Q: What does r²SCAN give for Y5Hf3N8 (R-3m)?
A: The N(E_F) including spin-orbit coupling is 0.20 per eV per atom and the cohesive energy E_c including the spin-orbit interaction is 6.77 eV/atom.

Q: What does r2SCAN+rVV10 give for AuBrCl (P21/c)?
A: The N(E_F) including spin-orbit coupling is 0.25 per eV per atom.

Task: estimate the r²SCAN result for YbMn4Al8 (I4/mmm).
Answer: N(E_F) including spin-orbit coupling 0.77 per eV per atom

Q: What does r2SCAN+rVV10 give for Cu2Te (C2/m)?
A: The N(E_F) including spin-orbit coupling is 0.23 per eV per atom.

Task: estimate the r²SCAN result for Fe2YbGe2 (No. 139).
Answer: N(E_F) including spin-orbit coupling 1.44 per eV per atom

Q: What does r²SCAN give for HfZr5C6 (C2/m)?
A: The N(E_F) including spin-orbit coupling is 0.13 per eV per atom and the cohesive energy E_c including the spin-orbit interaction is 7.65 eV/atom.

Q: What does r²SCAN give for HfP2 (Pnma)?
A: The N(E_F) including spin-orbit coupling is 0.11 per eV per atom and the cohesive energy E_c including the spin-orbit interaction is 5.27 eV/atom.

Q: What does r²SCAN give for ReGa3 (P42/mnm)?
A: The N(E_F) including spin-orbit coupling is 0.48 per eV per atom.